Simulation summary

crystal; space group; case; theory; remark; work function [eV]
Ru2Rh2NiAl5 intermetallic; -; slab model of the (110) surface, thickness ~8 Å, Cu replacing the outermost Ru atoms; GGA-PBEsol; -; 4.86
half-Heusler HfPtPb; -; (110) slab, 4.5 Å slab; vdW-DF-C09; -; 3.82
YNiIn intermetallic; P-62m; (10-10) slab, 19.1 Å slab; r2SCAN+rVV10; -; 3.35
Ca2Pt2In intermetallic; C2/c; (010) slab, 11.3 Å slab; HSE06 hybrid DFT; -; 3.35
Ti3WRu2; -; (110) film, about 9 Å thick, with Pt for the outermost Ru; MS-B86bl; -; 4.43
Nb3Se2 (niobium selenide); -; neutral Se vacancy in a sheet, 45-atom supercell; HSE06 hybrid DFT; -; 4.01
IrCo intermetallic; I41/amd; (001) slab, 3.7 Å slab; GGA-PBEsol; -; 5.37
Zr2IrP; P21/m; (001) surface, 21.2 Å film; BEEF-vdW; -; 2.73
Au6Ag2In intermetallic; C2/m; (100) slab, 8.7 Å slab; HSE06 hybrid DFT; doubtful; 4.63
Hf2Co2Au intermetallic; P4/mbm; (100) slab, 10.4 Å slab; HSE06 hybrid DFT; -; 3.83
In2Te (indium telluride); P-3m1; (0001) slab, 11.0 Å slab; GGA-PBEsol; -; 3.71
niobium(II) oxide; Pm-3m; (110) slab, 9.9 Å slab; r2SCAN meta-GGA; -; 3.06
La2PtSi2 (lanthanum platinum silicide); C2/m; (010) slab, 4.3 Å slab; HSE03; -; 2.44
MgScPt intermetallic; Pnma; (001) slab, 4.1 Å slab; GGA-PBEsol; -; 2.94
MgScCu2; Fm-3m; (110) surface, 6.7 Å film; optB88-vdW; -; 3.31
TaCuZn2 intermetallic; P4mm; (110) slab, 5.9 Å slab; mBEEF; -; 4.42
TiIrZn2; F-43m; (110) surface, 12.9 Å film; GGA-PBEsol; doubtful: the cells may differ in a second way, such as a distortion that only some of them made, so their differences needn't come from the stated change; 4.38
VPd3 intermetallic; Pm-3m; (111) slab, 11.1 Å slab; GGA-PBEsol; -; 5.02
Ti2TaMo3; P4mm; (110) surface, 8.9 Å film; r2SCAN meta-GGA; -; 4.59
ordered HfS1.25Se0.25Te0.5; Pm; 2D slab, number of layers: 2; DFT-LDA; doubtful; 5.17
Pt2Ni intermetallic; I41/amd; (001) slab, 5.7 Å slab; r2SCAN meta-GGA; -; 5.33
LaZrPd2 intermetallic; P4/mmm; (110) slab, 4.7 Å slab; TM; -; 2.93
Zr2ZnIn intermetallic; I4/mmm; (100) slab, 4.3 Å slab; DFT-LDA; -; 3.95
L21 YAg2In; -; (110) slab, 7.3 Å slab; HISS; -; 3.85
CaPd2InGa intermetallic; P4/nmm; (100) slab, 4.3 Å slab; HSEsol; doubtful; 3.84
Nb7Mn6; R-3m; (10-11) surface, 8.4 Å film; r2SCAN meta-GGA; -; 4.14
RuIr8 intermetallic; -; slab model of the (110) surface, thickness ≈ 12 Å, indexed as {100} in the underlying cubic cell, Ni substituted for the outermost Ir; r2SCAN meta-GGA; -; 4.69
NbMoS4 (niobium molybdenum sulfide); Cm; 2D slab, number of layers: 2; rev-vdW-DF2; -; 6.27
Pd5AuAl6; P2/m; (001) surface, 19.5 Å film; r2SCAN meta-GGA; -; 4.81
Mg2Y3; P4/mmm; (110) surface, 10.4 Å film; HSE06 hybrid DFT; -; 3.35
MgHf2S4 (magnesium hafnium sulfide); C2/m; (001) slab, 11.0 Å slab; BLYP; -; 4.54
CaAuAl2; Cmcm; (001) surface, 3.5 Å film; HSE06 hybrid DFT; -; 3.78